Relaxed structures from a DFT study of these cases:
- a 2-atom Pd cluster on monolayer 1T-PtSe2
- a single Pd adatom on monolayer 1T-PtSe2
- a 3-atom Pd cluster on monolayer 1T-PtSe2
- a 4-atom Pd cluster on monolayer 1T-PtSe2
- a 5-atom Pd cluster on monolayer 1T-PtSe2
- a 6-atom Pd cluster on monolayer 1T-PtSe2

They can include metastable forms and reference structures, such as a clean host or a free molecule. Learned potentials proposed many of the starting structures, and made any amorphous part.

A slab (Pd5Pt16Se32), relaxed in r2SCAN+rVV10:
53
Lattice="14.7368 0 0 7.3684 12.7624 0 0 0 21.2" pbc="T T F"
Se 16.598 5.271 1.901
Se 14.723 8.503 1.866
Se 18.497 8.509 1.931
Se 16.587 11.781 1.937
Se 3.695 2.102 2.005
Se 11.041 2.133 2.011
Se 14.715 2.1 2.03
Se 7.395 2.172 1.958
Se 5.626 5.29 1.967
Se 9.186 5.328 2.034
Se 12.794 5.283 1.995
Se 10.986 8.46 2.036
Se 12.887 11.742 1.968
Se 7.372 8.502 2.105
Se 9.215 11.669 2.083
Se 20.265 11.687 2.067
Pt 3.716 6.354 3.212
Pt 14.724 6.364 3.204
Pt 12.901 9.57 3.213
Pt 16.586 9.596 3.164
Pt 11.037 0.021 3.344
Pt 7.376 0.057 3.284
Pt 1.847 3.177 3.3
Pt 5.541 3.191 3.322
Pt 9.208 3.202 3.336
Pt 3.703 0 3.364
Pt 12.881 3.183 3.361
Pt 7.371 6.369 3.398
Pt 11.016 6.36 3.387
Pt 9.211 9.551 3.426
Pt 20.25 9.567 3.389
Pt 7.367 12.753 3.388
Se 16.591 7.43 4.476
Se 3.644 4.293 4.627
Se 14.801 4.313 4.642
Se 14.772 10.678 4.569
Se 1.854 1.077 4.683
Se 5.548 1.077 4.658
Se 9.196 1.077 4.655
Se 12.883 1.064 4.696
Se 7.361 4.232 4.682
Se 11.045 4.234 4.702
Se 5.415 7.441 4.716
Se 12.963 7.466 4.661
Se 7.355 10.634 4.74
Se 11.132 10.612 4.708
Se 18.338 10.632 4.674
Se 9.204 7.427 4.754
Pd 13.223 9.547 6.084
Pd 16.421 9.786 6.134
Pd 16.603 5.333 6.15
Pd 15.008 7.481 6.313
Pd 18.051 7.631 6.353

A slab (Pd5Pt16Se32), relaxed in r2SCAN+rVV10:
53
Lattice="14.7368 0 0 7.3684 12.7624 0 0 0 21.2" pbc="T T F"
Se 5.524 5.273 1.927
Se 7.407 8.532 1.928
Se 3.68 2.121 2.018
Se 7.386 2.125 2.035
Se 14.715 2.14 1.982
Se 11.045 2.157 1.992
Se 9.279 5.278 1.967
Se 12.865 5.308 1.99
Se 16.488 5.282 1.962
Se 11.062 8.495 2.036
Se 14.731 8.504 2.039
Se 18.401 8.519 1.955
Se 9.214 11.706 2.018
Se 12.9 11.696 2.041
Se 16.581 11.706 2.04
Se 20.249 11.795 1.963
Pt 18.379 6.345 3.217
Pt 7.395 6.365 3.208
Pt 20.273 9.626 3.217
Pt 11.051 0.026 3.346
Pt 14.728 0.033 3.32
Pt 5.531 3.188 3.331
Pt 12.885 3.197 3.323
Pt 16.546 3.182 3.32
Pt 14.713 6.37 3.345
Pt 9.214 9.569 3.333
Pt 3.681 0.002 3.355
Pt 7.373 0 3.367
Pt 9.226 3.193 3.353
Pt 11.059 6.366 3.352
Pt 12.896 9.568 3.367
Pt 16.586 9.568 3.353
Se 5.539 7.437 4.486
Se 1.831 1.07 4.668
Se 5.524 1.073 4.681
Se 9.215 1.069 4.691
Se 12.894 1.08 4.662
Se 3.684 4.224 4.655
Se 11.063 4.248 4.678
Se 14.722 4.247 4.662
Se 7.364 4.301 4.675
Se 9.168 7.424 4.675
Se 12.892 7.438 4.691
Se 16.644 7.423 4.686
Se 11.044 10.633 4.682
Se 14.747 10.629 4.691
Se 18.473 10.588 4.688
Se 7.394 10.652 4.656
Pd 4.191 6.18 6.071
Pd 7.043 6.577 6.141
Pd 5.949 9.243 6.067
Pd 18.006 8.747 6.343
Pd 5.304 7.581 7.956

A slab (Pd5Pt16Se32), relaxed in r2SCAN+rVV10:
53
Lattice="14.7368 0 0 7.3684 12.7624 0 0 0 21.2" pbc="T T F"
Se 3.678 2.124 2.009
Se 7.383 2.135 2.013
Se 11.058 2.138 1.983
Se 14.721 2.137 1.977
Se 5.507 5.305 1.988
Se 9.267 5.284 1.961
Se 12.888 5.306 1.981
Se 16.522 5.287 1.979
Se 7.371 8.53 1.984
Se 11.054 8.49 2.01
Se 14.729 8.497 2.002
Se 18.426 8.505 2.004
Se 9.209 11.708 2.008
Se 12.896 11.7 2.009
Se 16.585 11.713 2.004
Se 20.26 11.768 1.978
Pt 3.683 0 3.336
Pt 7.372 0.003 3.334
Pt 11.052 0.017 3.338
Pt 14.733 0.032 3.321
Pt 5.53 3.184 3.33
Pt 9.232 3.19 3.331
Pt 12.891 3.192 3.316
Pt 16.55 3.178 3.321
Pt 7.391 6.369 3.253
Pt 11.064 6.362 3.329
Pt 14.723 6.374 3.335
Pt 18.382 6.351 3.303
Pt 9.219 9.571 3.325
Pt 12.894 9.567 3.33
Pt 16.571 9.577 3.315
Pt 20.271 9.623 3.299
Se 5.491 7.471 4.638
Se 1.838 1.065 4.664
Se 5.529 1.06 4.661
Se 9.211 1.067 4.666
Se 12.894 1.076 4.658
Se 3.693 4.199 4.672
Se 11.064 4.247 4.662
Se 14.725 4.249 4.656
Se 7.381 4.274 4.673
Se 9.201 7.424 4.671
Se 12.892 7.442 4.662
Se 16.611 7.477 4.682
Se 11.056 10.633 4.658
Se 14.737 10.634 4.651
Se 18.41 10.59 4.681
Se 7.418 10.652 4.666
Pd 7.212 6.467 6.11
Pd 4.472 5.894 6.227
Pd 18.491 8.488 6.24
Pd 6.368 9.127 6.239
Pd 5.602 7.396 8.036

A slab (Pd5Pt16Se32, net moment 2 μB), relaxed in r2SCAN+rVV10:
53
Lattice="14.7368 0 0 7.3684 12.7624 0 0 0 21.2" pbc="T T F"
Se 7.331 8.514 1.814
Se 11.035 8.498 1.807
Se 5.431 5.278 1.886
Se 9.194 5.306 1.869
Se 13.022 5.269 1.895
Se 14.776 8.486 1.932
Se 18.392 8.5 1.948
Se 9.203 11.79 1.944
Se 3.686 2.122 1.986
Se 7.372 2.129 1.99
Se 14.737 2.13 2.006
Se 11.058 2.155 2.01
Se 16.625 5.294 1.954
Se 12.876 11.749 1.963
Se 16.561 11.713 2.005
Se 20.249 11.75 1.967
Pt 7.348 6.393 3.095
Pt 11.048 6.378 3.083
Pt 9.184 9.551 3.086
Pt 12.874 9.559 3.155
Pt 20.255 9.58 3.21
Pt 3.67 0.027 3.323
Pt 7.348 0.018 3.328
Pt 11.043 0.021 3.324
Pt 14.732 0.017 3.323
Pt 1.855 3.194 3.309
Pt 5.525 3.21 3.288
Pt 9.194 3.227 3.293
Pt 12.914 3.218 3.323
Pt 3.697 6.384 3.297
Pt 14.793 6.361 3.272
Pt 16.578 9.563 3.302
Pd 9.187 7.432 4.518
Se 9.195 1.095 4.647
Se 3.701 4.268 4.627
Se 14.764 4.269 4.639
Se 7.369 4.36 4.559
Se 11.05 4.365 4.604
Se 12.902 7.4 4.564
Se 16.601 7.45 4.637
Se 5.661 7.498 4.579
Se 7.388 10.502 4.56
Se 11.004 10.536 4.55
Se 14.69 10.594 4.631
Se 18.437 10.627 4.609
Se 1.834 1.073 4.657
Se 5.52 1.089 4.657
Se 12.885 1.077 4.661
Pd 12.895 9.398 6.042
Pd 11.125 6.517 6.083
Pd 7.571 8.557 6.194
Pd 10.268 9.07 6.418
Se 9.186 7.185 7.46

A slab (Pd5Pt16Se32), relaxed in PBEsol:
53
Lattice="14.8016 0 0 7.4008 12.8186 0 0 0 21.2933" pbc="T T F"
Se 11.111 2.051 1.852
Se 9.182 5.392 1.853
Se 13.044 5.395 1.857
Se 7.252 2.05 2.022
Se 14.941 2.051 1.982
Se 11.097 8.71 1.982
Se 9.278 11.766 2.033
Se 3.678 2.131 2.084
Se 5.521 5.311 2.129
Se 16.667 5.33 2.131
Se 7.402 8.58 2.11
Se 14.8 8.564 2.132
Se 12.935 11.733 2.084
Se 16.61 11.739 2.129
Se 20.383 11.734 2.11
Se 18.503 8.546 2.167
Pt 9.222 3.188 3.069
Pt 12.998 3.19 3.059
Pt 11.112 6.457 3.06
Pt 11.105 0.014 3.329
Pt 7.415 6.405 3.33
Pt 1.856 3.18 3.401
Pt 5.507 3.169 3.413
Pt 3.699 6.399 3.447
Pt 14.787 6.401 3.365
Pt 5.562 9.62 3.442
Pt 12.932 9.631 3.402
Pt 16.642 9.618 3.448
Pt 9.262 9.666 3.375
Pt 7.451 12.802 3.374
Pt 11.097 12.816 3.367
Pt 14.749 12.799 3.413
Se 11.111 4.279 4.26
Se 9.243 1.204 4.618
Se 12.982 1.196 4.6
Se 7.514 4.197 4.619
Se 14.685 4.232 4.623
Se 9.377 7.44 4.6
Se 12.858 7.396 4.623
Se 5.513 1.047 4.715
Se 1.866 1.051 4.692
Se 3.684 4.257 4.736
Se 5.6 7.451 4.714
Se 16.62 7.459 4.723
Se 7.422 10.694 4.715
Se 11.094 10.704 4.693
Se 14.78 10.676 4.737
Se 18.504 10.739 4.714
Pd 9.672 3.444 6.042
Pd 12.601 3.464 5.975
Pd 11.155 5.973 5.977
Pd 11.124 1.105 6.122
Pd 8.374 5.873 6.122

A slab (Pd5Pt16Se32), relaxed in rev-vdW-DF2:
53
Lattice="14.8747 0 0 7.4374 12.8819 0 0 0 21.3984" pbc="T T F"
Se 11.166 2.077 1.863
Se 9.241 5.412 1.864
Se 13.095 5.415 1.872
Se 7.306 2.071 2.012
Se 14.998 2.071 1.972
Se 11.152 8.734 1.973
Se 9.328 11.827 2.007
Se 3.697 2.139 2.058
Se 5.549 5.341 2.102
Se 16.745 5.357 2.108
Se 7.436 8.619 2.081
Se 14.872 8.603 2.109
Se 18.591 8.588 2.135
Se 12.998 11.793 2.059
Se 16.695 11.795 2.102
Se 20.48 11.791 2.08
Pt 9.274 3.207 3.126
Pt 13.059 3.207 3.118
Pt 11.166 6.486 3.119
Pt 11.159 0.013 3.343
Pt 7.45 6.438 3.345
Pt 1.867 3.195 3.408
Pt 5.538 3.189 3.419
Pt 3.716 6.431 3.45
Pt 14.861 6.433 3.383
Pt 5.587 9.667 3.442
Pt 9.304 9.711 3.379
Pt 12.997 9.68 3.41
Pt 7.484 12.864 3.379
Pt 11.153 12.88 3.377
Pt 14.827 12.863 3.419
Pt 16.724 9.664 3.452
Se 11.167 4.3 4.355
Se 1.872 1.055 4.729
Se 9.301 1.193 4.677
Se 13.036 1.181 4.656
Se 7.545 4.238 4.677
Se 14.776 4.257 4.682
Se 12.934 7.446 4.683
Se 9.4 7.478 4.656
Se 7.455 10.745 4.748
Se 11.146 10.755 4.729
Se 5.547 1.055 4.752
Se 3.705 4.28 4.772
Se 5.62 7.492 4.75
Se 16.706 7.497 4.763
Se 14.856 10.731 4.774
Se 18.596 10.784 4.75
Pd 12.675 3.489 6.108
Pd 11.23 6.001 6.114
Pd 9.742 3.471 6.193
Pd 11.182 1.107 6.252
Pd 8.421 5.904 6.253

A slab (Pd5Pt16Se32), relaxed in PBEsol:
53
Lattice="14.8016 0 0 7.4008 12.8186 0 0 0 21.2933" pbc="T T F"
Se 5.559 5.271 1.917
Se 7.465 8.574 1.917
Se 14.771 2.154 2.029
Se 9.343 5.287 2.015
Se 16.521 5.291 1.983
Se 18.452 8.575 1.955
Se 20.33 11.889 1.985
Se 3.694 2.128 2.062
Se 7.43 2.128 2.103
Se 11.084 2.174 2.053
Se 12.909 5.337 2.053
Se 11.124 8.525 2.103
Se 14.808 8.54 2.131
Se 12.97 11.74 2.115
Se 16.661 11.748 2.133
Se 9.255 11.76 2.064
Pt 18.45 6.362 3.143
Pt 20.368 9.682 3.144
Pt 7.427 6.395 3.167
Pt 14.79 0.04 3.333
Pt 5.557 3.205 3.34
Pt 12.936 3.213 3.35
Pt 16.611 3.195 3.332
Pt 9.254 9.608 3.34
Pt 3.698 0.002 3.374
Pt 7.41 -0.001 3.416
Pt 11.106 0.043 3.379
Pt 9.265 3.211 3.396
Pt 11.102 6.394 3.396
Pt 14.767 6.384 3.377
Pt 12.957 9.607 3.416
Pt 16.677 9.6 3.413
Se 5.55 7.478 4.371
Se 3.7 4.264 4.607
Se 7.408 10.686 4.608
Se 1.84 1.074 4.654
Se 5.542 1.086 4.676
Se 9.26 1.078 4.709
Se 12.959 1.093 4.662
Se 11.111 4.268 4.691
Se 14.784 4.254 4.659
Se 7.378 4.359 4.655
Se 16.744 7.394 4.677
Se 9.166 7.454 4.654
Se 12.948 7.465 4.708
Se 18.621 10.643 4.679
Se 11.082 10.681 4.676
Se 14.82 10.672 4.714
Pd 4.098 6.285 5.936
Pd 5.857 9.329 5.937
Pd 6.995 6.637 6.055
Pd 17.975 8.848 6.239
Pd 5.204 7.675 7.807

A slab (Pd5Pt16Se32), relaxed in rev-vdW-DF2:
53
Lattice="14.8747 0 0 7.4374 12.8819 0 0 0 21.3984" pbc="T T F"
Se 5.576 5.315 1.946
Se 7.482 8.616 1.946
Se 11.15 2.177 2.022
Se 14.85 2.161 2.014
Se 9.375 5.322 1.992
Se 16.633 5.329 1.991
Se 12.986 5.358 2.022
Se 18.573 8.6 1.976
Se 20.435 11.916 1.991
Se 3.711 2.14 2.05
Se 7.457 2.145 2.07
Se 11.167 8.572 2.07
Se 14.868 8.579 2.074
Se 9.299 11.818 2.05
Se 13.021 11.805 2.077
Se 16.739 11.818 2.075
Pt 7.468 6.423 3.221
Pt 18.547 6.399 3.235
Pt 20.466 9.723 3.234
Pt 3.715 0.002 3.389
Pt 7.442 0.001 3.404
Pt 11.154 0.03 3.384
Pt 14.864 0.037 3.353
Pt 5.583 3.219 3.363
Pt 9.314 3.223 3.388
Pt 13.004 3.227 3.357
Pt 16.696 3.211 3.353
Pt 11.163 6.425 3.388
Pt 14.848 6.428 3.383
Pt 9.301 9.658 3.363
Pt 13.017 9.657 3.404
Pt 16.743 9.656 3.383
Se 5.591 7.507 4.488
Se 1.848 1.08 4.705
Se 5.575 1.084 4.717
Se 9.301 1.08 4.73
Se 13.015 1.093 4.701
Se 3.719 4.267 4.685
Se 7.433 4.349 4.704
Se 11.166 4.288 4.716
Se 14.858 4.285 4.7
Se 9.247 7.491 4.704
Se 13.012 7.507 4.73
Se 16.813 7.494 4.721
Se 7.461 10.749 4.686
Se 11.146 10.732 4.717
Se 14.888 10.727 4.726
Se 18.651 10.676 4.721
Pd 4.217 6.245 6.094
Pd 5.994 9.332 6.091
Pd 7.106 6.636 6.159
Pd 18.178 8.826 6.401
Pd 5.356 7.645 7.987

A slab (Pd6Pt16Se32), relaxed in r2SCAN+rVV10:
54
Lattice="14.7368 0 0 7.3684 12.7624 0 0 0 21.2" pbc="T T F"
Se 9.185 5.285 1.821
Se 11.127 8.6 1.847
Se 11.056 2.086 1.917
Se 13.025 5.298 1.902
Se 7.309 8.536 1.89
Se 7.261 2.082 2.027
Se 14.836 2.108 2.002
Se 5.42 5.245 2.03
Se 20.291 11.68 2.043
Se 9.242 11.818 1.957
Se 3.658 2.147 2.073
Se 16.58 5.303 2.103
Se 14.752 8.499 2.087
Se 18.412 8.484 2.101
Se 12.866 11.705 2.065
Se 16.554 11.671 2.063
Pt 11.083 6.39 3.087
Pt 9.221 9.624 3.123
Pt 9.187 3.179 3.215
Pt 12.928 3.168 3.218
Pt 7.353 6.371 3.164
Pt 18.429 12.756 3.317
Pt 0.026 0.017 3.358
Pt 3.675 0.029 3.387
Pt 1.845 3.189 3.43
Pt 5.493 3.173 3.418
Pt 3.673 6.357 3.426
Pt 14.737 6.376 3.391
Pt 5.547 9.56 3.367
Pt 12.881 9.574 3.362
Pt 16.577 9.564 3.42
Pt 14.72 12.754 3.397
Se 11.065 4.27 4.439
Se 9.265 7.468 4.375
Se 5.527 1.049 4.749
Se 1.831 1.056 4.73
Se 9.289 1.131 4.668
Se 12.838 1.116 4.66
Se 7.439 4.33 4.657
Se 14.617 4.26 4.72
Se 5.622 7.414 4.694
Se 12.771 7.401 4.655
Se 7.441 10.599 4.655
Se 10.98 10.603 4.659
Se 14.716 10.629 4.727
Se 18.449 10.653 4.698
Se 3.681 4.251 4.777
Se 16.569 7.44 4.76
Pd 9.185 9.243 6.047
Pd 11.065 2.386 6.124
Pd 7.78 6.733 6.113
Pd 10.752 6.945 6.238
Pd 9.469 4.559 6.266
Pd 12.399 4.766 6.349

A slab (Pd6Pt16Se32), relaxed in r2SCAN+rVV10:
54
Lattice="14.7368 0 0 7.3684 12.7624 0 0 0 21.2" pbc="T T F"
Se 9.198 5.264 1.905
Se 13.001 5.27 1.939
Se 7.319 8.525 1.901
Se 11.099 8.537 1.904
Se 3.649 2.143 1.996
Se 7.306 2.109 2.036
Se 11.06 2.121 2.026
Se 14.777 2.107 1.998
Se 5.428 5.261 1.967
Se 16.605 5.309 2.012
Se 14.755 8.5 2.04
Se 20.273 11.705 2.04
Se 9.222 11.8 1.961
Se 12.878 11.753 2.035
Se 18.414 8.495 2.053
Se 16.571 11.701 2.066
Pt 7.338 6.368 3.168
Pt 11.077 6.364 3.171
Pt 9.206 9.598 3.157
Pt 1.847 3.194 3.347
Pt 9.197 3.185 3.326
Pt 12.94 3.169 3.314
Pt 14.779 6.362 3.336
Pt 5.535 9.569 3.34
Pt 12.893 9.578 3.33
Pt 0.019 0.017 3.351
Pt 3.671 0.046 3.355
Pt 7.355 0.004 3.389
Pt 11.06 0.003 3.37
Pt 5.476 3.179 3.356
Pt 3.676 6.361 3.368
Pt 16.58 9.569 3.383
Se 9.239 7.436 4.472
Se 11.132 4.331 4.62
Se 12.858 7.336 4.631
Se 1.836 1.085 4.696
Se 5.511 1.074 4.709
Se 9.214 1.086 4.694
Se 12.906 1.072 4.687
Se 3.666 4.248 4.704
Se 7.345 4.336 4.669
Se 14.711 4.264 4.7
Se 5.579 7.43 4.67
Se 16.584 7.438 4.709
Se 7.415 10.598 4.66
Se 10.965 10.618 4.668
Se 14.713 10.623 4.702
Se 18.439 10.633 4.696
Pd 7.577 6.673 6.095
Pd 9.133 9.305 6.09
Pd 9.285 4.391 6.161
Pd 11.936 8.928 6.165
Pd 12.522 5.499 6.294
Pd 10.28 6.857 6.617

A slab (Pd6Pt16Se32), relaxed in r2SCAN+rVV10:
54
Lattice="14.7368 0 0 7.3684 12.7624 0 0 0 21.2" pbc="T T F"
Se 9.32 11.706 1.849
Se 20.227 11.694 1.817
Se 11.013 2.165 1.922
Se 14.773 2.253 1.905
Se 7.366 8.441 1.895
Se 9.214 5.346 2.049
Se 12.921 5.408 2.003
Se 11.166 8.457 1.958
Se 18.316 8.451 2.025
Se 16.485 11.636 2.013
Se 3.679 2.147 2.081
Se 7.337 2.12 2.065
Se 5.499 5.328 2.101
Se 16.578 5.335 2.099
Se 14.741 8.478 2.064
Se 12.898 11.673 2.056
Pt 0.022 0.022 3.091
Pt 9.261 9.547 3.13
Pt 12.887 3.228 3.235
Pt 20.25 9.569 3.17
Pt 18.401 12.754 3.207
Pt 9.203 3.201 3.333
Pt 11.049 12.747 3.349
Pt 5.516 3.194 3.414
Pt 16.57 3.199 3.386
Pt 7.371 6.403 3.368
Pt 11.08 6.39 3.374
Pt 14.738 6.381 3.419
Pt 18.399 6.386 3.434
Pt 12.911 9.547 3.376
Pt 16.552 9.555 3.403
Pt 14.72 12.751 3.397
Se 12.909 1.057 4.447
Se 7.413 10.667 4.378
Se 18.518 10.671 4.642
Se 1.746 0.982 4.654
Se 5.502 1.049 4.723
Se 9.307 1.088 4.669
Se 11.066 4.177 4.678
Se 14.686 4.156 4.723
Se 7.386 4.271 4.707
Se 12.893 7.44 4.727
Se 9.217 7.515 4.668
Se 5.561 7.554 4.704
Se 10.995 10.593 4.659
Se 14.725 10.636 4.736
Se 3.671 4.244 4.758
Se 16.569 7.448 4.768
Pd 8.967 9.702 6.036
Pd 11.321 1.967 6.142
Pd 6.127 9.711 6.157
Pd 14.065 1.946 6.344
Pd 7.746 12.185 6.254
Pd 19.78 12.257 6.271

A slab (Pd6Pt16Se32), relaxed in r2SCAN+rVV10:
54
Lattice="14.7368 0 0 7.3684 12.7624 0 0 0 21.2" pbc="T T F"
Se 9.207 5.265 1.901
Se 13.002 5.256 1.943
Se 7.322 8.533 1.901
Se 11.098 8.537 1.9
Se 3.649 2.147 1.995
Se 7.308 2.116 2.03
Se 11.067 2.115 2.036
Se 14.775 2.11 2.006
Se 5.436 5.263 1.966
Se 16.613 5.296 2.006
Se 14.757 8.501 2.035
Se 20.269 11.709 2.049
Se 9.214 11.806 1.965
Se 12.872 11.756 2.03
Se 18.414 8.498 2.051
Se 16.573 11.7 2.067
Pt 7.344 6.371 3.166
Pt 11.081 6.364 3.17
Pt 9.206 9.598 3.161
Pt 9.201 3.186 3.322
Pt 12.937 3.165 3.329
Pt 14.781 6.356 3.33
Pt 5.535 9.567 3.344
Pt 12.894 9.581 3.321
Pt 0.014 0.017 3.36
Pt 3.667 0.049 3.355
Pt 7.352 0.008 3.379
Pt 11.056 0.001 3.38
Pt 1.844 3.191 3.357
Pt 5.477 3.182 3.354
Pt 3.678 6.361 3.361
Pt 16.58 9.567 3.385
Se 9.237 7.431 4.47
Se 11.12 4.331 4.623
Se 12.863 7.341 4.626
Se 1.835 1.082 4.702
Se 5.511 1.073 4.705
Se 9.205 1.089 4.693
Se 12.905 1.066 4.7
Se 3.668 4.252 4.702
Se 7.345 4.337 4.659
Se 14.713 4.268 4.706
Se 5.583 7.427 4.668
Se 16.582 7.432 4.701
Se 7.412 10.599 4.665
Se 10.966 10.617 4.659
Se 14.708 10.626 4.694
Se 18.437 10.627 4.699
Pd 7.572 6.679 6.103
Pd 9.085 9.279 6.089
Pd 9.287 4.386 6.168
Pd 11.924 8.93 6.159
Pd 12.527 5.522 6.279
Pd 10.271 6.849 6.615

A slab (Pd6Pt16Se32), relaxed in r2SCAN+rVV10:
54
Lattice="14.7368 0 0 7.3684 12.7624 0 0 0 21.2" pbc="T T F"
Se 11.03 2.133 1.945
Se 14.775 2.12 1.94
Se 12.871 5.442 1.934
Se 20.275 11.652 1.921
Se 5.538 5.306 2.044
Se 9.228 5.332 2.047
Se 16.581 5.331 1.992
Se 7.399 8.498 2.03
Se 11.058 8.531 1.993
Se 14.712 8.54 1.962
Se 18.398 8.5 1.995
Se 9.299 11.67 1.998
Se 12.872 11.697 2.002
Se 16.487 11.672 1.955
Se 3.702 2.104 2.058
Se 7.36 2.113 2.057
Pt 12.902 3.245 3.176
Pt 7.398 12.73 3.247
Pt 18.398 12.73 3.199
Pt 1.843 3.193 3.32
Pt 11.062 6.43 3.348
Pt 14.725 6.424 3.297
Pt 18.415 6.382 3.339
Pt 5.521 9.558 3.306
Pt 12.886 9.584 3.325
Pt 16.544 9.57 3.311
Pt 5.531 3.185 3.385
Pt 9.224 3.185 3.354
Pt 7.379 6.38 3.367
Pt 9.24 9.563 3.358
Pt 14.711 12.742 3.359
Pt 11.07 12.753 3.387
Se 12.91 0.985 4.535
Se 14.745 4.287 4.623
Se 16.565 7.451 4.648
Se 18.402 10.622 4.644
Se 9.254 1.026 4.696
Se 1.747 1.106 4.703
Se 5.531 1.06 4.719
Se 11.116 4.228 4.676
Se 3.667 4.259 4.678
Se 7.389 4.25 4.7
Se 9.218 7.447 4.702
Se 5.518 7.451 4.665
Se 12.909 7.471 4.662
Se 7.324 10.637 4.659
Se 11.066 10.626 4.699
Se 14.726 10.621 4.669
Pd 13.041 3.047 5.948
Pd 18.485 12.712 6.093
Pd 21.118 12.259 6.292
Pd 10.381 2.556 6.366
Pd 15.204 1.647 6.686
Pd 12.581 1.365 7.843

A slab (Pd6Pt16Se32), relaxed in r2SCAN+rVV10:
54
Lattice="14.7368 0 0 7.3684 12.7624 0 0 0 21.2" pbc="T T F"
Se 14.62 8.467 1.932
Se 18.446 8.479 1.942
Se 16.563 11.716 1.946
Se 20.31 11.713 1.922
Se 3.7 2.122 2.044
Se 11.029 2.222 1.954
Se 14.732 2.151 1.995
Se 9.201 5.338 2.003
Se 12.853 5.323 1.961
Se 16.569 5.309 1.991
Se 7.435 8.446 2
Se 11.033 8.491 1.99
Se 9.235 11.677 2.03
Se 12.89 11.679 2.045
Se 7.377 2.141 2.058
Se 5.555 5.314 2.059
Pt 11.07 0.037 3.2
Pt 16.535 9.538 3.178
Pt 5.568 9.563 3.249
Pt 0.01 0.012 3.306
Pt 12.878 3.222 3.311
Pt 16.575 3.195 3.338
Pt 3.682 6.378 3.321
Pt 11.037 6.382 3.325
Pt 14.694 6.37 3.295
Pt 12.858 9.54 3.343
Pt 5.533 3.189 3.385
Pt 9.215 3.223 3.361
Pt 7.386 6.371 3.388
Pt 9.232 9.55 3.358
Pt 11.059 12.754 3.37
Pt 14.749 12.754 3.354
Se 18.494 10.663 4.534
Se 12.898 1.086 4.644
Se 14.724 4.263 4.647
Se 16.554 7.418 4.623
Se 5.541 1.047 4.701
Se 9.264 1.043 4.698
Se 1.831 1.068 4.666
Se 3.671 4.265 4.677
Se 7.374 4.251 4.721
Se 11.06 4.272 4.669
Se 9.225 7.439 4.699
Se 12.88 7.421 4.659
Se 5.441 7.505 4.706
Se 11.056 10.625 4.699
Se 14.793 10.593 4.675
Se 7.345 10.674 4.661
Pd 16.791 9.507 5.949
Pd 18.505 12.722 6.094
Pd 20.203 10.659 6.289
Pd 15.883 12.055 6.369
Pd 19.076 8.321 6.698
Pd 18.01 10.747 7.846

A slab (Pd6Pt16Se32), relaxed in r2SCAN+rVV10:
54
Lattice="14.7368 0 0 7.3684 12.7624 0 0 0 21.2" pbc="T T F"
Se 7.33 2.136 1.78
Se 11.041 2.104 1.768
Se 16.567 11.66 1.822
Se 14.776 2.092 1.93
Se 12.879 5.387 1.945
Se 9.193 5.453 1.911
Se 12.774 11.638 1.9
Se 20.387 11.633 1.89
Se 3.645 2.114 1.951
Se 16.549 5.323 2.011
Se 5.513 5.364 1.963
Se 7.379 8.498 2.001
Se 11.067 8.532 2.007
Se 14.715 8.504 2.008
Se 18.435 8.513 1.994
Se 9.235 11.683 1.981
Pt 7.35 0.002 3.04
Pt 9.199 3.182 3.027
Pt 12.873 3.173 3.128
Pt 18.412 12.743 3.057
Pt 5.52 3.192 3.199
Pt 1.832 3.175 3.308
Pt 7.362 6.392 3.325
Pt 11.033 6.419 3.306
Pt 14.708 6.391 3.34
Pt 18.409 6.389 3.319
Pt 5.545 9.581 3.313
Pt 9.213 9.575 3.32
Pt 12.875 9.589 3.332
Pt 16.578 9.592 3.271
Pt 7.404 12.738 3.288
Pt 11.05 12.76 3.312
Pd 9.172 1.066 4.442
Se 12.834 1.024 4.52
Se 5.676 1.111 4.549
Se 7.414 4.084 4.547
Se 11.014 4.175 4.5
Se 3.7 4.236 4.61
Se 14.668 4.196 4.636
Se 16.568 7.469 4.647
Se 7.377 10.638 4.648
Se 18.413 10.725 4.595
Se 14.803 10.768 4.552
Se 1.846 1.068 4.652
Se 5.509 7.446 4.66
Se 9.199 7.449 4.658
Se 12.879 7.454 4.677
Se 11.048 10.653 4.659
Pd 12.801 2.963 6.026
Pd 11.108 0.165 6.092
Pd 7.48 2.075 6.164
Pd 10.115 2.758 6.32
Pd 15.708 12.185 6.359
Se 9.36 1.036 7.771

A slab (Pd6Pt16Se32), relaxed in PBEsol:
54
Lattice="14.8016 0 0 7.4008 12.8186 0 0 0 21.2933" pbc="T T F"
Se 9.249 5.269 1.91
Se 7.341 8.578 1.903
Se 11.164 8.583 1.908
Se 5.435 5.272 2.01
Se 13.084 5.265 1.97
Se 9.254 11.886 2.008
Se 7.33 2.129 2.098
Se 11.117 2.121 2.089
Se 14.849 2.116 2.066
Se 3.658 2.162 2.064
Se 16.694 5.311 2.067
Se 14.823 8.537 2.089
Se 18.494 8.526 2.104
Se 12.921 11.816 2.098
Se 16.64 11.756 2.128
Se 20.364 11.766 2.102
Pt 7.373 6.398 3.124
Pt 11.139 6.387 3.132
Pt 9.246 9.645 3.119
Pt 9.241 3.201 3.339
Pt 13.001 3.174 3.347
Pt 14.854 6.38 3.348
Pt 12.95 9.624 3.337
Pt 0.016 0.018 3.393
Pt 7.381 0.011 3.418
Pt 11.106 -0.001 3.407
Pt 3.677 0.059 3.391
Pt 5.49 3.196 3.392
Pt 16.649 3.207 3.401
Pt 3.693 6.386 3.396
Pt 5.563 9.607 3.351
Pt 16.655 9.61 3.407
Se 9.283 7.462 4.391
Se 7.375 4.388 4.631
Se 11.185 4.371 4.587
Se 12.909 7.352 4.59
Se 5.637 7.455 4.636
Se 7.465 10.622 4.633
Se 10.987 10.65 4.629
Se 1.838 1.088 4.715
Se 5.53 1.08 4.718
Se 9.248 1.1 4.686
Se 12.959 1.071 4.696
Se 3.678 4.273 4.716
Se 14.757 4.297 4.713
Se 16.654 7.469 4.698
Se 14.771 10.667 4.686
Se 18.526 10.668 4.69
Pd 7.623 6.707 6.013
Pd 9.126 9.296 6.006
Pd 9.325 4.442 6.072
Pd 11.937 8.947 6.065
Pd 12.562 5.559 6.237
Pd 10.311 6.88 6.527
